formula & symmetry & system & functional & result \\
\hline
cubic TiRuRhSn & F4̄3m & - & revTPSS & formation energy from the elements -0.7 eV per atom \\
half-Heusler TaPtGa & - & +2% uniaxial strain along [110], other dimensions held & HSE06 & theoretical electronic band gap 1.5 eV \\